DFT results

GaSb3Se3Te3 (space group No. 6), at the lattice parameters of InSb3Se3Te3 | hybrid DFT (HSE06) | calculated band gap 0.64 eV
Fr2AgScBr2Cl4 (space group I4/mmm) | TM | ΔE_f -1.85 eV per atom
Zr2Hf3Ir (space group No. 166), at the lattice parameters of Zr2Ti3Ir | hybrid DFT (HSE06) | N(E) within ~0.2 eV of E_F 0.584 states/eV per atom
NaCd2InSe2S2 (space group No. 42) | DFT (r2SCAN) | mean Se–neighbor distance (4 nearest neighbors) 2.677 angstrom
Mn7Al2 (space group No. 164) | hybrid DFT (HSE06) | N(E) within ~0.2 eV of E_F 0.378 states/eV per atom | spin polarization P close to the Fermi level -40.85 % | maximum atom-resolved spin moment 4.391 Bohr magnetons
LuHgOS (space group Cmme) | WC | N(E) within ~0.2 eV of E_F 0.651 states/eV per atom
Al3BP3Sb (space group No. 156) | PET-OMAD-S (machine-learned potential) | V/N 19.8 Å3/atom
Ga3Al3P4Sb2 (space group No. 25) | DFT-PBEsol | isotropic aggregate V_P 5.652 km s⁻¹ | polycrystalline transverse sound velocity 3.216 km s⁻¹ | Debye characteristic temperature from elastic data 375.4 K